Calculated properties

Q: What does r²SCAN+U give for Na2Ni3O5 (space group No. 12)?
A: The average volume per atom is 9.6 Å³/atom.

Q: What does HSE06 give for Ge3Mg2O8 (space group No. 212)?
A: The average volume per atom is 10.8 Å³/atom.

Q: What does r²SCAN give for Th3Te4 (space group Cmmm)?
A: The average volume per atom is 35.0 Å³/atom.

Task: estimate the r²SCAN+U result for Co3O20P6 (space group No. 20).
Answer: average volume per atom 14.0 Å³/atom

Q: What does optB86b-vdW give for As2Pb3 (space group No. 166)?
A: The average volume per atom is 29.0 Å³/atom.

Task: estimate the r²SCAN result for GaN4Ti8 (space group No. 87).
Answer: average volume per atom 12.5 Å³/atom

Task: estimate the r²SCAN+rVV10 result for GdRbS4 (space group No. 125).
Answer: average volume per atom 24.3 Å³/atom

Task: estimate the r²SCAN result for AlPdSc2 (space group No. 225).
Answer: average volume per atom 18.9 Å³/atom